Calculated properties

Task: estimate the r²SCAN+rVV10 result for the oxygen vacancy near the interface between a HfO2/SiO2 stack and Si0.5Ge0.5(001) strained to the silicon lattice (0.3 Å into the Si0.5Ge0.5 from interface 1, the upper (001) face of Si0.5Ge0.5 against SiO2, total charge 0, reaction: Si-Si + HF → Si-F + H-Si) (remark: one path at one site in one model; an end point may not be fully relaxed; not checked against measurements).
Answer: final-state energy relative to the isolated neutral site and gas-phase HF -0.63 eV

Task: estimate the r²SCAN+rVV10 result for a regular Hf-O bond near the interface of an amorphous HfO2 film on monolayer MoS2 (2.1 Å into the amorphous HfO2 from interface 1, total charge 0, reaction: Hf-O + HF → Hf-F + H-O) (remark: one path at one site in one model; not checked against measurements).
Answer: final-state energy relative to the isolated neutral site and gas-phase HF -1.19 eV